DFT results

DFT (PBEsol) predicts that the band of the O-H stretch of OH bonded to Ga (one mode per cell) at the reacting site before the step O-H* + O-SiH3* → (O)2SiH2* + H2 (earlier: SiH3(NiPr2) binds at O-H and loses NiPr2 as HNiPr2) on a-InGaZnO4 surface at a coverage of 6.9 OH/nm² (lateral cell size 1.2 nm²) (remark: one small patch, and a learned potential made the glass) has a mean length of the bonds involved in the stretch of 0.972 angstrom.
r2SCAN meta-GGA gives a Ge dangling bond (backed by two Si and one Ge) with Sb in place of the Ge near the interface of SiO2 on relaxed Si0.5Ge0.5(001) (0.9 Å into the Si0.5Ge0.5 from interface 1) (remark: one site in one model; not checked against measurements) a passivation reaction energy (negative if exothermic) exchanging atoms with rhombohedral Sb and Ge (Fermi level at mid-gap of Si0.5Ge0.5) of -0.71 eV.
ωB97X-D3(BJ) gives the transition state of the gas-phase ligand exchange RhF6 + SiCl4 → RhClF5 + SiCl3F (quartet path, step 1 of 2) an imag. freq. (abs. value) of 40 cm-1, a F–Si distance for the extra bond between the two reactants of 1.84 angstrom, a F–Si Mayer BO (additional inter-reactant bond) of 0.60, an overall charge on the first reactant's atoms by Hirshfeld (stockholder) partitioning of -0.05 e and a net spin population on the first reactant fragment of 1.99.
RPBE//r²SCAN+rVV10 gives O-adsorbed NiAl(110) (θ = 26.0 O/nm², initially adsorbate-free surface) (lateral cell area of 0.92 nm²) (remark: a rebuilt layer, which a real surface needn't reach; its electronic state is in doubt; r2SCAN+rVV10 missed its lab check on level shifts) a φ of 5.73 eV and a modification-induced work function change, ΔΦ of 1.11 eV.
rev-vdW-DF2 gives AlH(CH3) on Al-terminated theta-phase CuAl2(001) with a preadsorbed iodine density of 6.8 × 10¹⁴ atoms/cm² (simulation cell of 1.46 nm² in the surface plane) (remark: this method missed its lab check on clean surfaces; the surface itself rearranges; it binds differently on the clean surface) an adsorption energy penalty vs. the clean surface (positive = weaker binding) of -0.33 eV.
RPBE gives C diffusion along the fcc Ir Σ3[1-10](112) STGB (remark: the same calculation in r2SCAN missed its lab check) an energy of C in the substitutional position above its ground-state configuration there of 0.91 eV and a relative energy of interstitial C, referenced to the most stable C state there of 0.00 eV.
PBEsol on HSE06 geometries predicts that the Nb_Hf–Y_Hf complex in monoclinic hafnium dioxide (P2_1/c, no. 14) (charge -1, spin 1/2, about C1 symmetry, nucleus: Hf with 7 O at 2.04 to 2.24 Å, 3.4 Å from the atom with the most spin) has a Voronoi atomic spin population ρ of 0.010 electrons.
r²SCAN+rVV10 gives a freestanding (101)-oriented nonpolar Pbcn Hf0.5Zr0.5O2 thin film with a thickness of 8 cation layers (indexed with a = 4.9 Å, b = 5.7 Å, c = 5.2 Å, alternating Hf/Zr layers, coverage of 3 H2O per 41 Å² surface cell on each side) (remark: not checked against measurements; sensitive to the arrangement of H; the k-mesh can miss a band edge) an ionization energy averaged over both surfaces of 6.21 eV, an E_ea averaged over the two sides of 1.21 eV and a calculated band gap (counting any surface states) of 5.01 eV.